Q: What does HSE06 give for magnesium beryllium zinc sulfide (MgBe2ZnS4) (P-42m, no. 111) (+2% equibiaxial strain in (001), other strain components zero)?
A: The theoretical smallest direct gap is 4.264 eV, the energy relative to the unstrained cell is 7.337 meV/atom and the mean in-plane stress, positive in tension is 3.211 GPa.

Task: estimate the EAM (force field) result for Ni5Ag (P4/mmm) (on the lattice of Ni5Cu).
Answer: lowest optical phonon at the zone centre (negative if imaginary) 92.58 cm⁻¹